Calculated properties

crystal & symmetry & case & functional & result \\
\hline
Rh2In3 & P-3m1 & - & LDA & density of states within about 0.2 eV of the Fermi level 0.627 states/eV per atom \\
ScTe & P4/nmm & - & r2SCAN & density of states within about 0.2 eV of the Fermi level 0.610 states/eV per atom; mean Fermi velocity 3.878 10⁵ m/s; Drude plasma energy (mean over directions) 3.328 eV; Drude plasma energy (in the basal plane) 3.975 eV; Drude plasma energy (along c) 1.272 eV; resistivity times mean free path, ρλ (mean over directions) 19.62 10⁻¹⁶ Ω m² \\
Ru3PtAl4 & Pmmm & constrained to the Ru3NiAl4 lattice & PBEsol & density of states within about 0.2 eV of the Fermi level 0.526 states/eV per atom \\
V2W2CN & I-4m2 & constrained to the Ti2W2CN lattice & HSE06 & density of states within about 0.2 eV of the Fermi level 0.518 states/eV per atom \\